At the r²SCAN level, monoclinic FeNi5 (C2/m) shows a rigidity modulus of 99.1 GPa, a Young modulus of 257 GPa, a Poisson coefficient of 0.30, a density of 9.01 g cm⁻³, a bulk modulus of 212 GPa and a universal anisotropy index A^U of 1.1. At the r²SCAN level, ScRh4Sn3 (I4/mmm) shows a Sc 3d partial density of states at the Fermi level per eV per Sc atom of 0.27, a Rh 4d partial density of states at the Fermi level per eV per Rh atom of 0.63, a Sn 5s partial density of states at the Fermi level per eV per Sn atom of 0.090 and a Sn 5p partial density of states at the Fermi level per eV per Sn atom of 0.29. According to HSE, NaLaZr2O6 (Imm2) has a calculated direct gap Eg^dir of 5.38 eV and a calculated Eg (with SOC) of 5.26 eV. According to r2SCAN+U, monoclinic Mn3Ga2O8 (C2/m) has a Weiss constant θ of 3.1 K. According to r²SCAN, triclinic VFeRu3 (P-1) has a cell volume per atom of 13.2 Å³ per atom. According to r²SCAN, rhombohedral Pd7P3 (R-3) has a bare conduction-electron plasma energy Ep of 2.94 eV, an unscreened plasma energy (minimum over polarisation directions) of 2.88 eV, a lowest-energy plasmon of 18.44 eV, a −ε1/ε2 at 633 nm of 0.20, a solar absorptivity of the opaque material of 43 % and a visible light transmittance of a 10 nm film of 32 %. At the r²SCAN level, tetragonal La2ScRh4As3 (P-4m2) shows an EFG Vzz (La) of 4.52 ×10²¹ V/m², a ηQ(La) of 0.02, a magnitude of e²qQ/h at the La site of 22.5 MHz, a highest La NQR frequency of 4.83 MHz, an EFG Vzz (Sc) of 1.77 ×10²¹ V/m² and a ηQ(Sc) of 0.00. At the r²SCAN level, rhombohedral Na3Li3CdCl8 (R-3m) shows a ΔEf of -1.94 eV atom⁻¹.